Calculated properties

compound	symmetry	system	functional	remark	result
Ag2HgGeS3Te	Cm, monoclinic	+3% biaxial strain in the (001) plane, other dimensions held	SevenNet-0 (machine-learned potential)	-	E_strained − E_unstrained 12.09 meV/atom; average of the two in-plane principal stresses (tension taken as positive) 2.357 GPa
ordered AgGaS1.5Te0.5	C2, monoclinic	+1.5% biaxial strain in the (010) plane, other dimensions held	AM05	-	E_strained − E_unstrained 3.745 meV/atom; average of the two in-plane principal stresses (tension taken as positive) 1.812 GPa
CdI2-type SiS2	P-3m1, trigonal	+2.25% uniaxial strain along [11-20]	PET-OMAD-S+D3(BJ) (machine-learned potential)	-	E_strained − E_unstrained 4.965 meV/atom; uniaxial tensile stress (negative in compression) 4.199 GPa
Cu2CdSnSeTe3	Cm, monoclinic	-3% uniaxial strain along [010]	HSE06	-	E_strained − E_unstrained 5.004 meV/atom; uniaxial tensile stress (negative in compression) -1.844 GPa
ScAlN2	Pmmn	+3% uniaxial strain along [100]	SevenNet-l3i5 (machine-learned potential)	-	E_strained − E_unstrained 9.826 meV/atom; uniaxial tensile stress (negative in compression) 10.16 GPa
Mn3Si	Fm-3m	-2.4% uniaxial strain along [001]	HSE06	doubtful	E_strained − E_unstrained 2.113 meV/atom; uniaxial tensile stress (negative in compression) -0.002 GPa
BN	F-43m, cubic	+2.25% shear strain between [110] and [001]	LDA	-	E_strained − E_unstrained 4.320 meV/atom; tangential stress 10.75 GPa
ordered Mg0.75Cd0.25O	Pmmm, orthorhombic	+0.75% uniaxial strain along [100]	vdW-DF3-opt1	-	E_strained − E_unstrained 0.407 meV/atom; uniaxial tensile stress (negative in compression) 1.813 GPa
InGaZnO4	R3m, rhombohedral	-3% biaxial strain in the (11-20) plane, other dimensions held	MACE-MPA-0 (machine-learned potential)	-	E_strained − E_unstrained 24.57 meV/atom; average of the two in-plane principal stresses (tension taken as positive) -11.44 GPa
Ca2PF	Pmmn	+3% biaxial strain in the (001) plane, other dimensions held	r2SCAN	-	E_strained − E_unstrained 16.31 meV/atom; average of the two in-plane principal stresses (tension taken as positive) 3.834 GPa
ZrS3	P21/m, monoclinic	-2% uniaxial strain along [100]	PET-OMat-S+D3(BJ) (machine-learned potential)	-	E_strained − E_unstrained 2.978 meV/atom; uniaxial tensile stress (negative in compression) -2.434 GPa
ordered Ga0.5Al1.5PBi	R3m, rhombohedral	-0.75% biaxial strain in the (0001) plane	r2SCAN+SOC	-	E_strained − E_unstrained 1.188 meV/atom; average of the two in-plane principal stresses (tension taken as positive) -0.991 GPa
InAlSb2	P-4m2	-1.6% biaxial strain in the (001) plane	PBEsol	-	E_strained − E_unstrained 3.641 meV/atom; average of the two in-plane principal stresses (tension taken as positive) -1.162 GPa
Bi2S3	R-3c, rhombohedral	+1.6% uniaxial strain along [0001]	rev-vdW-DF2	-	E_strained − E_unstrained 0.531 meV/atom; uniaxial tensile stress (negative in compression) 0.379 GPa
MgCd2S2Se	I-4m2, tetragonal	+2.4% biaxial strain in the (001) plane, other dimensions held	PET-MAD-S 1.6 (machine-learned potential)	-	E_strained − E_unstrained 10.42 meV/atom; average of the two in-plane principal stresses (tension taken as positive) 2.606 GPa
ZrSiC2	P63mc	-1.5% biaxial strain in the (0001) plane	r2SCAN	-	E_strained − E_unstrained 6.457 meV/atom; average of the two in-plane principal stresses (tension taken as positive) -5.253 GPa